Simulation summary

We ran RPBE//rev-vdW-DF2 on SiH₂I adsorbed on the N(CH₃)₂-precovered Si-terminated TaSi₂(101̄2) surface (3.9 N(CH₃)₂/nm²) (1.53 nm² cell) (remark: the same calculation in rev-vdW-DF2 missed its lab check on clean surfaces; the surface itself rearranges; the layer rearranges into a higher form than its reference, and a lower one may exist; an adsorbed state may be short-lived) and found that its ΔE_f (vs. SiH₄(g), HI(g), H₂(g)) is -0.08 eV and its change in adsorption energy relative to the clean surface (positive = weaker binding) is 0.90 eV.

When an O atom (neighbours Zn at 1.96 Å (which has 4 O), Zn at 2.00 Å (4 O), Zn at 2.05 Å (4 O), Zn at 2.19 Å (4 O), In at 2.60 Å (6 O)) in amorphous In-Ga-Zn-O (In:Ga:Zn = 1:3:6) (defect-free, quenched sample 5, 1 eV broadening, energy scale calibrated to ZnO's measured peak) is calculated with r²SCAN with a full core hole (remark: not checked against measurements; a learned potential made the glass), the O K-edge absorption cross section at the 1st of 2 peaks is 1.18 Mb and the absolute height of the 2nd of 2 peaks in the oxygen K-edge absorption spectrum is 0.53 Mb.

We ran RPBE + defect scattering theory on C at a vacancy of Al near Al on Zr's site in Zr₄Al₃ in P6/mmm, #191 (replacing one 2d Zr atom) (remark: not checked against measurements; another form may be the real one) and found that its orientationally averaged specific residual resistivity (dilute limit) is 38.0 μΩ cm per at.%.

When CH₃CHCH₂N(CH₃)CH₃* → CH₃N(CH₃)CH₂CHCH₂* + H* on the Ni/Si-terminated NiSi(010) surface (lattice parameters b < a < c) is calculated with harmonic transition-state theory on RPBE//rev-vdW-DF2, the lg(k_fwd/s⁻¹) at 200 °C is -2.8, the lg(k_fwd/s⁻¹) at 300 °C is -0.1, the lg(k_fwd/s⁻¹) at 400 °C is 1.9 and the base-10 logarithm of the per-site reverse rate constant in s⁻¹ at 300 °C and unit coverages is -2.0.

When a gain peak (mostly the symmetric stretch of H bonded to Mo and Si) in the infrared difference spectrum (after less before, reacting groups only, field normal to the surface, 20 cm-1 line width) of the step SiH3* → SiH2* + H* (earlier: SiH4 dissociates at its bond to H) on bare Mo(110) (1.1 nm² cell) is calculated with r²SCAN+rVV10 (remark: not checked against measurements; the product may have lower forms), the IR band strength gained per cell, quoted for a single line with the same peak height is 8.9 km/mol.

We ran r²SCAN ΔSCF on r²SCAN+rVV10 geometries on a C atom (in C9H17N2Zr; bonded to 3 H and N; 1.8 Å above the adsorbate-free surface's top heavy atom; one of 3 alike) of the adsorbed product of the step O-H* + ZrCp(NMe2)3 → O-Zr(C5H5)(NMe2)2* + HNMe2 on hydroxylated (111) surface of bixbyite-type In₂O₃ with a bridging OH coverage of 3.4 nm⁻² (coverage 0.56 per nm²) (remark: its lab check passed, but had no case like this; the product may have lower forms) and found that its C 1s BE (vs. E_vac of the adsorbate-free surface, one-point calibration to experiment) is 289.87 eV.

We ran PBEsol ΔSCF on r²SCAN+rVV10 geometries on a surface O atom (bonded to 3 La, and to B of the adsorbate; 0.1 Å above the adsorbate-free surface's top heavy atom) beside reacted B2H6 (rearranged) on clean hexagonal La₂O₃(0001) (coverage 0.83 per nm²) (remark: its lab check passed, but had no case like this; the substrate's O line converged slowly; other products may be lower; a little less sure, as it converged slowly) and found that its O 1s chemical shift referenced to the substrate's own O 1s line is 1.64 eV.

We ran r²SCAN+rVV10//rev-vdW-DF2 on the reaction Al(dmap)Cl* → AlCl* + dmap* on Al/Cu-terminated η2-CuAl(001) (axes b < c < a) (dmap: 1-dimethylamino-2-propoxide) (remark: the same calculation in rev-vdW-DF2 missed its lab check; DFT didn't follow the whole path) and found that its activation energy (E_a) relative to the adsorbed reactant state is 1.56 eV.